We ran r2SCAN+rVV10 on a surface Ru atom (bonded to 6 Al and 4 Ru, and to N of the adsorbate; 0.2 Å above the adsorbate-free surface's top heavy atom) beside reacted Co(CO)3(NO) (split into C2CoNO3 (on Al and Ru) and CO (on Ru)) on pristine RuAl(110) (areal coverage of 1.00 per square nanometer) (remark: other products may be lower) and found that its shortest bond length Ru-Al is 2.56 Å, its longest bond length Ru-Al is 2.77 Å, its shortest bond length Ru-Ru is 2.96 Å, its longest bond length Ru-Ru is 3.11 Å and its bond length Ru-N (to the adsorbate) is 1.91 Å.